DFT results

CCHC(C)CHO* → CCHC(C)CO* + H* on Ru(10-11) by optB88-vdW//rev-vdW-DF2 (remark: the same calculation in rev-vdW-DF2 missed its lab check) → activation energy from the adsorbed reactant 0.91 eV
N impurity at the Σ9 (114)[1-10] symmetric tilt grain boundary in body-centered cubic Mo, preferred interstitial site, areal solute density 1/0.84 nm⁻² by r2SCAN (remark: this method missed its lab check) → energy change on moving the solute from an interstitial site in bulk Mo to the segregation site -2.25 eV
the gas-phase dissociative ionization e⁻ + AsHMe2 → AsHMe⁺ + CH3 + 2 e⁻ by B2GP-PLYP-D3(BJ)//ωB97X-D3(BJ) (remark: not checked against measurements) → 0 K thermochemical limit for the reaction 11.12 eV
amorphous HfO2 with 6.7 OH per nm², reaction O-H* + Hf(NMe2)4 → O-Hf(NMe2)3* + HNMe2 (Hf(NMe2)4 = tetrakis(dimethylamido)hafnium) at a full inhibitor layer of hexanethiol (bound by HexSH + OH* → C6H13S* + H2O; 4.2 per nm²), less one molecule per cell,, 1.19 nm² cell, gas at 10 Pa by transition-state theory on r²SCAN+rVV10 (remark: not checked against measurements; an unconfirmed saddle; one patch of a glass that a learned potential made; with estimated vibrations) → log10 of the forward prefactor in s⁻¹ at 250 °C, with the adsorbed state as the initial state 9.6, log10 of the rate constant from the adsorbed state in s⁻¹ at 250 °C -2.4
gas-phase electron-impact dissociative ionization GaCl3(AsH3) + e⁻ → Cl⁺ + GaCl2(AsH3) + 2e⁻ by CCSD(T)//ωB97X-D3(BJ) (remark: not checked against measurements) → 0 K thermochemical limit for the reaction 17.26 eV
iridium (Fm-3m, cubic), H interstitial (H_i) by r2SCAN (remark: not checked against measurements) → site energy of H relative to its most favourable site, E_f − E_f,min 0.00 eV
amorphous indium-zinc oxide (5:1 In:Zn), O atom (bonded to 4 In; 3.05 Å from the defect) at an O vacancy holding two H (charge +2; as one H on metal and a hydroxyl; the missing O was bonded to 4 In and 1 Zn; nearest metals Zn at 2.0 Å, In at 2.3 Å, In at 2.6 Å, In at 2.7 Å and In at 2.8 Å) by r2SCAN (remark: such values missed their lab check; a learned potential made the glass) → electric quadrupole coupling constant C_Q of the O-17 nucleus -1.36 MHz, asymmetry parameter of the nuclear quadrupole interaction 0.82
amorphous In-Zn oxide (In:Zn = 1:1), In atom (bonded to 6 O; 2.43 Å from the defect) at interstitial H (charge -1; as a hydroxyl; nearest metals Zn at 2.0 Å, In at 2.4 Å, In at 2.7 Å, In at 2.7 Å and In at 3.0 Å) by r2SCAN (remark: such values missed their lab check, which had only other elements; a learned potential made the glass; metals trap two of the electrons, and in HSE06 such forms are almost never as stable as charge +1) → C_Q (e²qQ/h) of ¹¹⁵In -71 MHz, asymmetry parameter of the nuclear quadrupole interaction 0.88